DFT results

amorphous Nb55Ga45 oxide was studied in r²SCAN+rVV10 (remark: a learned potential made the glass), where its electronic contribution to the dielectric constant equals 3.82 and its ε_static equals 14.0.